Within r2SCAN+rVV10 with HSE06 band edges, Sn-site Al (Al_Sn) in orthorhombic SnBa3TeS4 [Cmcm, no. 63] (remark: further charges may be stable) is found to have a transition level ε(0/1-) measured from the VBM of 0.52 eV and a transition level ε(0/1-) measured down from the CBM of 2.24 eV.
Within r²SCAN, substitutional Mg next to substitutional O (Mg_C–O_C) in cubic C (carbon) [Fd-3m, no. 227] is found to have a transition level ε(2+/1+) measured from the VBM of -0.06 eV, a transition level ε(1+/0) measured from the VBM of 0.94 eV, a transition level ε(0/1-) measured from the VBM of 1.77 eV and a transition level ε(1-/2-) measured from the VBM of 3.44 eV.